potassium copper oxide (K<sub>8</sub>Cu<sub>3</sub>O<sub>8</sub>) [P-1]
functional: r2SCAN
energy of formation: -1.2 eV per atom

U<sub>2</sub>Re<sub>2</sub>Os intermetallic [Cmcm]
functional: r2SCAN
volume: 17 Å³ per atom

Ba2UHfO6 [Fm-3m]
functional: r2SCAN
density: 8.13 g/cm³
energy above competing phases: 26 meV/atom
cohesive energy: 6.80 eV/atom

Cu<sub>2</sub>Sb<sub>2</sub>Si<sub>2</sub>O<sub>11</sub> [C2/m]
functional: r2SCAN+D4
energy of formation: -1.8 eV per atom

Ca<sub>2</sub>Ir<sub>3</sub>Al intermetallic [P6<sub>3</sub>/mmc]
functional: r2SCAN
density: 10.68 g/cm³
energy above competing phases: -4 meV/atom
states at Fermi level: 0.53 per eV per atom

SrAuGaGe2 [I4mm]
functional: r2SCAN
density: 7.70 g/cm³
cohesive energy: 3.64 eV/atom
states at Fermi level: 0.31 per eV per atom

V<sub>5</sub>Mo<sub>3</sub>MnSn intermetallic [Cm]
functional: PBE
energy of formation: -0.1 eV per atom

platinum titanium sulfide (PtTiS<sub>2</sub>) [R-3m]
functional: r2SCAN
shear modulus: 44 GPa
Young's modulus: 115 GPa

chromium niobium fluoride (CrNbF<sub>6</sub>) [P-1]
functional: r2SCAN+U
remark: the magnetic order is undecided
net moment: 0.0 μB per atom

sodium iron oxide (NaFeO<sub>2</sub>) [P2<sub>1</sub>3]
functional: r2SCAN+U
density: 3.17 g/cm³
energy above competing phases: 115 meV/atom
experimental value: NaFeO2 (phase not stated): density = 4.05 g/cm³

KCoFe3O7 [P3]
functional: PBE+U
largest atomic moment: 3.78 μB
magnetisation: 0.00 T
lead of parallel spins over the best other order: -253 meV per magnetic atom

cubic BaF<sub>2</sub> [Fm-3m]
functional: PBEsol ΔSCF
Stokes shift of Ce³⁺: 0.10 eV
depth of Ce³⁺'s 5d level below the conduction band: 0.66 eV